According to HSE06 on r²SCAN geometries, an O atom (bonded to 1 In and 2 Ga; 3.03 Å from the defect) at an O vacancy holding one H (charge +1; as H on metal; the missing O was bonded to 2 Ga and 1 Zn; nearest metals Ga at 1.7 Å, Zn at 2.1 Å, Ga at 2.4 Å, Zn at 3.5 Å and Zn at 3.6 Å) in amorphous 1:1:2 indium-gallium-zinc oxide (remark: such values missed their lab check; a learned potential made the glass) has a C_Q (e²qQ/h) of ¹⁷O of 5.40 MHz. According to transition-state theory with Eckart tunneling on PBE0-D3(BJ)//ωB97X-D3(BJ), the protolytic cleavage of a ligand from NbI5 by CH3CH(CH3)OH yielding Nb(CH3CH(CH3)O)I4 and HI in the gas phase (remark: the same calculation in ωB97M-V missed its lab check on rates) has a log10 of the bimolecular rate constant in cm³/(molecule·s) at 100 °C (high-pressure limit) of -15.5, a log10 of the bimolecular rate constant in cm³/(molecule·s) at 200 °C (high-pressure limit) of -15.6, a log10 of the bimolecular rate constant in cm³/(molecule·s) at 300 °C (high-pressure limit) of -15.6 and a log10 of the bimolecular rate constant in cm³/(molecule·s) at 400 °C (high-pressure limit) of -15.6. At the RPBE//rev-vdW-DF2 level, Ru(dmbd)(CO)3 adsorbed on Al-terminated RuAl(100) precovered with 6.2 CH3 per nm² (1.61 nm² cell, dmbd: 2,3-dimethylbutadiene) (remark: the same calculation in rev-vdW-DF2 missed its lab check on clean surfaces) shows an adsorption energy (negative values indicate binding) of 0.53 eV. According to r²SCAN+rVV10, the reaction O-H* + O-InMe2* → (O)2InMe* + CH4 (later ligand exchange; following O-H* + InMe3 → O-InMe2* + CH4; the grafted In is bonded to one O and one OH of the surface) on OH-functionalized Si(100)-(2×1) with one OH/H pair on each dimer, identically oriented throughout the row (1.18 nm² cell) (remark: its k-points omit Γ, so the gap may be too wide) has a calculated E_LUMO − E_HOMO of the thin slab before the step (surface states counted) of 1.50 eV, a calculated thin-slab band gap including surface states at the transition state of 1.50 eV and a calculated gap between the highest occupied and lowest unoccupied levels of the reacted thin slab (surface states included, any gaseous product removed) of 1.46 eV. At the r²SCAN level, the H-Si pair (H(i)–Si(In)) in ZB InP (charge 0, C3v symmetry, local vibrational mode: the 7th highest of 7, 2-fold degenerate, in a phonon gap) shows a KE(defect Si)/KE(mode) of 0.24, a squared amplitude of the normalized mass-weighted eigenvector on a P atom 2.31 Å from the defect Si, largest of 3 such values of 0.13, a kinetic energy fraction of the mode localized on the 2nd largest contributor of the 3 P neighbors at 2.31 Å from the defect Si of 0.13, a squared amplitude of the normalised mass-weighted eigenvector on a P atom 2.31 Å from the defect Si, 3rd largest of 3 such values of 0.13, a fractional contribution of a nearby indium atom to the kinetic energy of the mode (greater of 2 such contributions) of 0.04 and a mode kinetic energy fraction on the smaller contributor of 2 nearby In atoms of 0.04. According to r²SCAN+rVV10//rev-vdW-DF2, Ni(CH2CHCH2)2(ads) → Ni(CH2CHCH2)(CH2CCH2)(ads) + H(ads) on Ni-terminated δ-Ni2Si(100) (axes b < a < c), I-precovered at 4.8 nm⁻² (1.05 nm² cell) (remark: the same calculation in rev-vdW-DF2 missed its lab check on clean surfaces' barriers; the barrier may be too high, as the path starts above the reactants' lowest state; the layer rearranges into a higher form than its reference, and a lower one may exist) has a transition-state energy referenced to the vapor-phase reactant of 0.27 eV. According to HSE, substitutional Cl at the O site in amorphous Ga2O3 (mean over sites) (remark: a learned potential made the glass; not checked against measurements) has a ΔE for filling V_O with ½Cl2 (q = 0 → +1, EF = E_CBM, negative if favorable) of -0.35 eV. According to DD-PBE0 on r²SCAN geometries, La_i in amorphous MgAl2O4 (charge +3, Fermi level at mid-gap, mean over cells' lowest sites) (remark: not checked against measurements; a learned potential made the glass) has an E_sol (ref. free La atom) of -8.48 eV.